Computed values

DFT-r2SCAN gives H interstitial in low-density amorphous InGaZnO$_4$ (5.24 g/cm³) (charge -1, as a hydroxyl whose O is bonded to In at 2.12 Å, Zn at 2.19 Å, In at 2.32 Å, with the next O 2.29 Å from H) (remark: a learned potential made the glass; this method's wavenumbers just missed their lab check) an O-H stretching mode frequency (harmonic) of 3694 cm^-1, a r(O–H) of 0.967 Å and a Bader charge of the hydrogen atom of 0.58 e.